First-principles data

When Ca3BiP in P2_1/m is calculated with r²SCAN+rVV10 shifted to the HSE06 gap, the static index of refraction (electronic only) is 2.98, the ion-clamped dielectric constant is 8.87, the real part of the complex refractive index at 589 nm is 3.70, the optical anisotropy Δn in the long-wavelength limit is 0.103, the optical birefringence at 589 nm is 0.839 and the threshold energy for direct absorption of 1 per micrometer is 1.24 eV.

We ran r²SCAN+rVV10 on Sr2ZnSbP in Cmc2_1 and found that its Sb NQCC (absolute value) is 116 MHz, its position of the highest-frequency peak in the antimony NQR spectrum is 32.4 MHz, its electric field gradient V_zz at P is 4.21 ×10²¹ V/m² and its η_Q(P) is 0.66.

When MgTiZn2 in P4/mmm is calculated with DFT-r2SCAN, the free-carrier plasma energy without interband screening is 4.80 eV, the lowest bare plasma energy over all polarisations is 4.26 eV, the lowest volume plasmon energy E_p is 13.80 eV, the absorptance averaged over the solar spectrum in the opaque limit is 42 %, the VLT (10 nm film) is 19 % and the spectral extent of optical hyperbolicity is 0.00 eV.

We ran DFT-r2SCAN on Bi2ZnSnO6 in P21/c and found that its E_above_hull is 72 meV/atom, its cohesive energy is 4.11 eV/atom, its density is 9.02 g/cc and its formation energy with SOC is -1.375 eV/atom.